hexagonal Nb2Co3Ga [No. 194] | r²SCAN | shear modulus μ 81 GPa | E 213 GPa
hexagonal Cu6ZnSi [No. 187] | r²SCAN | shear modulus μ 52 GPa | E 140 GPa
monoclinic Ag2MoTe4O12 [No. 15] | r²SCAN | shear modulus μ 15 GPa | E 40 GPa
hexagonal Sr3SbN [No. 194] | r²SCAN | shear modulus μ 15 GPa | E 39 GPa
hexagonal CsMgI3 [No. 194] | r2SCAN+rVV10 | shear modulus μ 5 GPa | E 13 GPa
cubic SiAs4Se8 [No. 216] | r2SCAN+rVV10 | shear modulus μ 8 GPa | E 23 GPa
cubic MgCu4Sn [No. 216] | r²SCAN | shear modulus μ 65 GPa | E 163 GPa
trigonal ScTe2 [No. 164] | r2SCAN+rVV10 | shear modulus μ 5 GPa | E 15 GPa
orthorhombic CsBaI3 [No. 62] | r²SCAN | shear modulus μ 5 GPa | E 14 GPa
monoclinic YSb3S6 [No. 11] | r2SCAN+rVV10 | shear modulus μ 20 GPa | E 51 GPa
tetragonal Sc5CS4 [No. 87] | r²SCAN | shear modulus μ 72 GPa | E 177 GPa
cubic Ca6ZrS8 [No. 225] | r²SCAN | shear modulus μ 37 GPa | E 91 GPa
monoclinic RbCO2F [No. 14] | r²SCAN | shear modulus μ 6 GPa | E 17 GPa
triclinic Bi4MnFe3O12 [No. 1] | r2SCAN+U | shear modulus μ 46 GPa | E 120 GPa
CuSi2P3 [Cc] | r²SCAN | shear modulus μ 66 GPa | E 164 GPa
trigonal Mg2Rh3Bi [No. 164] | r²SCAN | shear modulus μ 61 GPa | E 160 GPa
tetragonal SrCo4B4 [No. 86] | r²SCAN | shear modulus μ 116 GPa | E 290 GPa
monoclinic Li3SbO4 [No. 13] | r²SCAN | shear modulus μ 64 GPa | E 158 GPa
tetragonal Mg3FeO4 [No. 140] | r2SCAN+U | shear modulus μ 114 GPa | E 279 GPa
Nd2Al3Si [P6/mmm] | r²SCAN | shear modulus μ 60 GPa | E 143 GPa
orthorhombic MgV4O10 [No. 38] | r2SCAN+U | shear modulus μ 24 GPa | E 65 GPa
monoclinic AgFe(SeO4)2 [No. 12] | r2SCAN+U | shear modulus μ 24 GPa | E 62 GPa
orthorhombic Fe5Pt3 [No. 65] | r²SCAN | shear modulus μ 54 GPa | E 149 GPa
rhombohedral CdAl2O(BO3)2 [No. 155] | r²SCAN | shear modulus μ 40 GPa | E 107 GPa